At the r2SCAN+rVV10 level, HNiPr2 adsorbed on α-cristobalite SiO2(101) with 4.9 single silanols per nm² (coverage 0.61 per nm², intact) shows a shortest hydrogen bond (O-H···N, from the surface's H to the acceptor) of 1.58 Å and a largest change in C-N bond length on adsorption of 0.020 Å.
According to r2SCAN+rVV10, pyridine adsorbed on hydroxylated α-Al2O3(0001), with 15.3 bridging OH per nm² (coverage 0.73 per nm², intact) has a shortest hydrogen bond (O-H···N, from the surface's H to the acceptor) of 1.91 Å.
At the r2SCAN+rVV10 level, HfCp(NMe2)3 adsorbed on Si(100)-(2×1), with one OH and one H on each dimer, and every OH on the same side of the row (coverage 0.85 per nm², intact) shows a shortest hydrogen bond (O-H···N, from the surface's H to the acceptor) of 1.76 Å, a largest change in Hf-N bond length on adsorption of 0.051 Å, a largest change in Hf-C bond length on adsorption of -0.046 Å and a largest change in C-N bond length on adsorption of 0.019 Å.
At the r2SCAN+rVV10 level, adsorbed H2O on β-Si3N4(0001) terminated with 6.0 F plus 6.0 NH per nm² (coverage 0.67 per nm², intact) shows a shortest hydrogen bond (N-H···O, from the surface's H to the acceptor) of 2.00 Å and a largest change in O-H bond length on adsorption of 0.002 Å.